When the wet-etch step in which H₂SO₄ in water breaks the Ga-As bond of the GaAs cluster model Ga(OH)₂(H₂O)-AsH₂ (explicit solvation by 3 extra waters, 1 molar etchant in preassociated form, bond from metal to entering group formed first) is calculated with ωB97M-V/SMD//B3LYP-D4 (remark: this method missed its lab check; includes the metal's uptake of water; the metal may hold too few waters), the electronic energy of the first intermediate relative to the separated reactants (with the bond whole and no new group other than water on the metal) is -92.0 kJ/mol.
We ran r2SCAN on HSE06 geometries on a Sc–Li defect pair (Sc(Ga)–Li(Ga)) in wurtzite gallium nitride [P6₃mc, no. 186] (charge 0, spin 1, about Cs symmetry, nucleus: N with 3 Ga at 1.94 to 1.96 Å and 1 Li at 2.22 Å, with the most spin, mean of 2 alike) (remark: in a test radical the isotropic part was over 25% off the all-electron value) and found that its a_iso(¹⁴N) is 22.0 MHz and its ¹⁴N anisotropic hyperfine constant b (A∥ = a + 2b) is 15.4 MHz.
We ran RPBE on substitutional Ta on the Al sublattice at the (211) twin boundary in θ-CuAl₂ (A = 0.74 nm² per solute) (remark: not checked against measurements) and found that its segregation energy at the most stable site, relative to a substitutional site in bulk CuAl₂ (negative = favorable segregation) is -0.60 eV.
We ran HSE06 hybrid DFT on an Al dangling bond (backed by three N) with added OH near the interface of Si3N4 on the polar faces of Al0.25Ga0.75N (in Al₀.₂₅Ga₀.₇₅N, 0.7 Å from the metal-polar Al₀.₂₅Ga₀.₇₅N(0001)/Si₃N₄ interface (no. 1)) (remark: one site in one model; its depth differs with its charge) and found that its net spin magnetic moment in charge state 0 is 0.00 Bohr magnetons.
We ran RPBE on an O vacancy near the interface of monoclinic HfO2(001) on amorphous SiO2 (0.8 Å into the monoclinic HfO2 from interface 2, total charge 0, reaction: among the atoms of the O vacancy + H2, a step that forms Hf-H) (remark: one path at one site in one model; a more direct path may be much lower; a doubtful saddle; no saddle lies above both ends; not checked against measurements) and found that its transition-state energy relative to the isolated neutral site and gas-phase H₂ is 0.34 eV.
We ran binary-encounter-Bethe (BEB) theory on G0W0 levels//ωB97X-D3(BJ) on gaseous MnBr2 (name: manganese dibromide) (remark: not checked against measurements) and found that its electron-impact total ionization cross section (TICS) at 100 eV is 11.3 Å², its electron-impact total ionization cross section (TICS) at 200 eV is 8.83 Å², its electron-impact total ionization cross section (TICS) at 500 eV is 5.20 Å² and its electron-impact total ionization cross section (TICS) at 1000 eV is 3.17 Å².
We ran r2SCAN meta-GGA on the recoil ejection of N from the surface of AlN(0001) with 0.75 ML OH and 0.25 ML H₂O on top Al sites (N bonded to 4 Al atoms of the slab and 2.87 Å lower than the highest atom, initial velocity along the outward normal, 1.00 nm² supercell, T = 0 K) (remark: not checked against measurements) and found that its energy cost of removing a neutral nitrogen atom with all atomic positions fixed is 11.44 eV.
We ran PBEsol on HSE06 geometries on B on C's site next to Ga on Si's site in 4H-SiC [P63mc] (4H polytype, charge -1, spin 1/2, on the hexagonal site of Si and the quasi-cubic site of C, about Cs symmetry, nucleus: Ga with 3 C at 1.98 Å and 1 B at 2.12 Å, part of the defect, 2.12 Å from the atom with the most spin) and found that its ⁶⁹Ga quadrupolar coupling constant CQ is 31.1 MHz and its site spin magnetisation (Voronoi-cell integration) is 0.131 electrons.
When an N atom (in C8H19N2OW; bonded to C and W) of the adsorbed product of the step O-W(NtBu)2(NMe2)* + H2O → O-W(NtBu)2(OH)* + HNMe2 (earlier: W(NtBu)2(NMe2)2 binds at O-H and loses NMe2 as HNMe2) on hydroxyl-covered monoclinic HfO₂(-111) with OH densities of 2.3 nm⁻² (terminal) and 2.3 nm⁻² (bridging) (θ = 0.76 nm⁻²) is calculated with HSE06 ΔSCF on r2SCAN+rVV10 geometries (remark: not checked against measurements; the product may have lower forms), the core-level N 1s binding-energy shift (relative to N bonded to C and W in gaseous W(NtBu)2(NMe2)2) is 0.63 eV.
We ran r2SCAN+rVV10//rev-vdW-DF2 on SiH₃SiH₂SiH₂(ads) on CoSi₂(110) with Co/Si termination (remark: the same calculation in rev-vdW-DF2 missed its lab check; a bond is so stretched that an adsorbate may be little more than its pieces; some starts fell apart, so it may be short-lived) and found that its E_f (vs. SiH₄(g), H₂(g)) is -2.42 eV.
We ran DD-RSH-CAM on Mo-site Ni (Ni(Mo)) in molybdenite (molybdenum disulfide) [P6₃/mmc, no. 194] (remark: less sure for a partly filled d or f shell; a charge may not be stable; a lower state may be missing; this method missed its lab check) and found that its (-1/-2) defect level above the top of the valence band is 1.08 eV and its (-1/-2) defect level below the bottom of the conduction band is 0.29 eV.
We ran r2SCAN+rVV10 on polar orthorhombic (Pca21) Hf0.5Zr0.5O2 with Al on 6.25% of the cation sites, Ti on 3.12% of the cation sites and compensating vacancies on 1.56% of the O sites (stress-free, one quasi-random Zr15Hf14Al2TiO63 cell, uniform polarization reversal through the tetragonal structure) (remark: the tetragonal structure is distorted) and found that its average anion displacement during polarization switching, measured against the cations is 0.456 Å and its path-averaged dynamical charge of the anion is -1.96 e.
When an O atom (bonded to 3 Ga at 1.80 to 1.89 Å) in amorphous Ga2O3 (defect-free, quenched sample 7) is calculated with r2SCAN with semicore states (remark: such values missed their lab check; a learned potential made the glass), the C_Q(¹⁷O) is 6.76 MHz.
We ran r2SCAN meta-GGA on an O atom (bonded to 1 Ga and 2 Zn; 3.11 Å from the defect) at an O vacancy holding one H (charge +1; as H on metal; the missing O was bonded to 1 Ga and 2 Zn; nearest metals Ga at 1.7 Å, Zn at 2.0 Å, Zn at 2.2 Å, Zn at 2.9 Å and Zn at 3.8 Å) in amorphous GaZnO_x (Ga/Zn = 1/1) (remark: such values missed their lab check; a learned potential made the glass) and found that its C_Q(¹⁷O) is 3.61 MHz and its quadrupolar asymmetry parameter ηQ is 0.50.
When amorphous Ru₅₀Ta₅₀ with one Ru atom replaced by Be (averaged over sites) is calculated with r2SCAN meta-GGA (remark: a learned potential made the glass), the magnetic moment of Be is 0 Bohr magnetons and the separation of the beryllium atom from its closest neighbor is 2.34 Å.
We ran HSE06 ΔSCF on r2SCAN+rVV10 geometries on a C atom (in C5H15N2O3Sn; bonded to 3 H and N; one of 4 alike) of the adsorbed product of the step O-SnMe(NMe2)2* + O3 → O-Sn(NMe2)2(OOOMe)* (earlier: SnMe(NMe2)3 binds at O-H and loses NMe2 as HNMe2) on α-cristobalite SiO2(101) with 4.9 single silanols per nm² (coverage 0.61 per nm²) (remark: its lab check passed, but had no case like this; the product may have lower forms) and found that its binding energy Eb of the carbon 1s level with respect to the vacuum level of the surface without adsorbates (calibrated to one measured line) is 291.46 eV.
We ran PW6B95-D3(BJ)//ωB97X-D3(BJ) on the entrance-channel complex of the gas-phase CuI + SiH(CH₃)₃ → CuH + SiI(CH₃)₃ exchange reaction (total electron spin 0) (remark: not checked against measurements) and found that its H_rel (298 K, separated reactants as zero) is -99.7 kJ mol⁻¹.
When a single Ag atom adsorbed at an A-type, square-microfaceted step of Cu(111) is calculated with RPBE, the energy at the lower step edge relative to the terrace is -0.315 eV.
When a H–Al defect pair (Hᵢ–Al(Si)) in β-silicon nitride (overall spin moment 0 μB when the defect charge is 0, 1 μB when it is -1, metastable arrangement when it is -1) is calculated with DD-r2SCAN (remark: one charge is never the lowest (negative U)), the ΔQ (0/-1) is 2.05 amu^½ Å and the largest atomic displacement between the 0 and -1 charge states is 0.19 Å.
When the recoil ejection of As from the surface of bare In0.5Ga0.5As(110) (kick along the outward normal to the As atom, which has 2 As-Ga and 1 As-In bonds to the surface and lies 0.18 Å below the highest atom, 1.46 nm² cell at 0 K) is calculated with r2SCAN meta-GGA (remark: not checked against measurements), the energy cost of removing a neutral arsenic atom with all atomic positions fixed is 5.51 eV.
When interstitial O in cubic Y2O3 [Ia-3] (net spin 0 μB at charge 0 and 1 μB at charge -1, in a metastable form at charge 0) is calculated with HISS (remark: a lower electronic state was found; one charge is never the lowest (negative U); one vibration describes it poorly; the host also self-traps holes; such barriers missed their lab check, and real ones can be far lower), the Eb,p (classical, CC diagram, q = -1 before capture) is 0.13 eV.
We ran rev-vdW-DF2 on the band of the bend of OH bonded to two Al (mixed with the rock of CH3 bonded to Al; the 2nd highest in wavenumber of 3 such; 2 modes per cell) at the reacting site after the step O-SiMe3* + Al2Me6 → O-Al2Me5* + SiMe4 (earlier: SiMe3(NMe2) binds at O-H and loses NMe2 as HNMe2) on hydroxylated α-Al₂O₃(0001) slab bearing 15.3 bridging OH per square nanometer of surface (slab model with a cell area of 1.4 nm²) (remark: not checked against measurements; the product may have lower forms; less sure, as it couples to atoms that were held) and found that its IR intensity per cell with the field normal to the surface is 15 km/mol.
When a Ga atom (neighbours O at 1.81, 1.81, 1.91 and 2.00 Å; nearest metal In at 2.85 Å; 2.14 Å from the defect) at an O vacancy (charge +2; the missing O was bonded to 2 In and 1 Ga; nearest metals Ga at 2.1 Å, In at 2.4 Å, In at 2.4 Å, Zn at 2.9 Å and In at 3.5 Å) in amorphous In-Ga-Zn oxide (In:Ga:Zn = 10:1:1) is calculated with HSE06 on r2SCAN geometries (remark: such values missed their lab check; a learned potential made the glass; the sign means little, as η is near 1), the ⁷¹Ga NMR quadrupolar coupling parameter C_Q is 40.7 MHz and the quadrupolar asymmetry parameter ηQ is 0.99.
We ran HSE06 on r2SCAN geometries on a Ga atom (with a share of the trapped electrons; neighbours O at 1.92, 1.94 and 1.97 Å; nearest metal Ga at 2.48 Å; 1.56 Å from the defect) at an O vacancy with one H 2.9 Å away (charge -1; as H on metal; the missing O was bonded to 3 Ga; the metals nearest to the vacant site are Ga at 1.6 Å, Ga at 1.6 Å, Ga at 2.1 Å, Ga at 3.4 Å and Ga at 3.4 Å) in amorphous Ga-Zn oxide (Ga:Zn = 5:1) (remark: such values missed their lab check; a learned potential made the glass; metals trap two of the electrons) and found that its ⁷¹Ga NMR quadrupolar coupling parameter C_Q is 29.8 MHz and its quadrupolar asymmetry parameter ηQ is 0.75.
When the reaction ZrBr* + H* → Zr* + HBr* on Al-terminated D023-ZrAl3(110) is calculated with rev-vdW-DF2 (remark: this method puts whole depositions too far uphill), the energy change of the surface reaction, each species adsorbed on its own is 2.63 eV.
We ran PW6B95-D3(BJ)//ωB97X-D3(BJ) on an intermediate in the gas-phase ligand-exchange reaction Ti(CH₃)Cl₃ + Al(C₂H₅)₃ → Ti(C₂H₅)Cl₃ + Al(C₂H₅)₂(CH₃) (singlet state, old and new bonds both present) (remark: not checked against measurements) and found that its H_rel (298 K, separated reactants as zero) is -53.3 kJ mol⁻¹.
We ran r2SCAN meta-GGA on C on O's site with added H near the interface of amorphous Al2O3 on β-Ga2O3(-201) (β-Ga₂O₃, d = 3.4 Å from interface 1) (remark: one site in one model; includes a wider rearrangement of the stack; an unsure charge correction; its depth differs with its charge; not checked against measurements) and found that its binding energy (positive if bound) relative to a free H atom (Fermi level at mid-gap of β-Ga2O3) is 2.65 eV.
We ran ωB97M-V/SMD//B3LYP-D4 on In–As bond cleavage in In(OH)₂(H₂O)-AsH₂ (a cluster model of InAs) by OH⁻ in aqueous solution (4 extra explicit H2O, [etchant] = 1 M, hydrolysis pathway) (remark: this method missed its lab check; includes the metal's uptake of water; the metal may hold too few waters) and found that its ΔGRC relative to isolated reactants (T = 25 °C) is -41.0 kJ mol⁻¹, its relative Gibbs free energy of TS1 vs. separated reactants (In–As cleavage, 25 °C) is 62.1 kJ mol⁻¹, its G(INT) − G(separated reactants), bond broken, no new non-aqua group on the metal, 25 °C is 50.1 kJ mol⁻¹, its free energy of the hydrogen-transfer transition state TS2 with respect to the isolated reactants at 25 °C is 68.1 kJ mol⁻¹ and its Gibbs energy ΔG of the post-reactive complex relative to the reactants at infinite separation (25 °C) is 3.1 kJ mol⁻¹.
When the reaction Al(CH3CH(CH2)CH3)3* → Al(CH3CH(CH2)CH3)2* + CH3CH(CH2)CH3* on Al-terminated RuAl(100) precovered with 1.9 Me-amd per nm² (1.61 nm² cell, Me-amd: N,N'-dimethylacetamidinate) is calculated with harmonic transition-state theory on RPBE//rev-vdW-DF2 (remark: the barrier may be far too high, as the path may not begin at the reactant's lowest pose; the saddle has no imaginary mode on a rigid slab; may be too fast, as any rise to the separated fragments isn't counted; the reactant is unbound in this method, so this means little), the base-10 logarithm of the forward reaction rate constant in s⁻¹ at 200 °C is 13.0, the base-10 logarithm of the forward reaction rate constant in s⁻¹ at 300 °C is 13.1 and the base-10 logarithm of the forward reaction rate constant in s⁻¹ at 400 °C is 13.1.
When BHF(a) → BF(a) + H(a) on the Ir(100) facet is calculated with optB88-vdW//rev-vdW-DF2 (remark: not checked against measurements), the energy change of the surface reaction, each species adsorbed on its own is -1.57 eV.
When a gain peak (mostly the symmetric C-H stretch of CH3 bonded to C) in the infrared difference spectrum (after less before, reacting groups only, field normal to the surface, 20 cm-1 line width) of the step ZnEt2 → ZnEt* + Et* on bare Ru(0001) surface (slab model with a cell area of 1.0 nm²) is calculated with r2SCAN+rVV10 (remark: not checked against measurements; the product may have lower forms), the per-cell gain in infrared absorption intensity, given as that of one equally tall line is 11 km/mol.
We ran DD-RSH-CAM on Al-site Mn (Mn(Al)) in cubic ordered AlSb₀.₁₂₅As₀.₈₇₅ [F-43m, no. 216] (ordered alloy, 16e, local environment 3As+1Sb, average bond 2.49 Å) and found that its nearest-neighbour distance dNN of Mn (neighbour: As), charge 0 is 2.53 Å, its off-center displacement of Mn (charge state 0) is 0.16 Å, its nearest-neighbour distance dNN of Mn (neighbour: As), charge -1 is 2.55 Å and its off-center displacement of Mn (charge state -1) is 0.13 Å.